Compound  Space group  Case  Functional  Remark  Result
VNb$_2$TaO$_8$ (vanadium niobium tantalum oxide)  P2/m, monoclinic  (100) biaxial strain, ε = -1%  GGA-PBE  doubtful  magnetic moment per atom 0.21 μB/atom
Li$_{16}$TaNbP$_8$O  R3, rhombohedral  (0001) biaxial strain, ε = +1.5%  GGA-PBEsol  -  average volume per atom 16.0 Å³ per atom
wurtzite cadmium selenide  P6$_3$mc, hexagonal  -  GGA-PBE  -  lowest zone-centre optic mode frequency (negative when imaginary) 30.14 1/cm
WMoCo6  P-6m2  +1% biaxial strain in the (0001) plane, other dimensions held  DFT-LDA  -  density of states N(E) averaged over approximately E$_F$ ± 0.2 eV 0.959 states/eV per atom; spin polarization near E$_F$ -2.05 %; maximum spin magnetic moment on a single atom 0.197 μB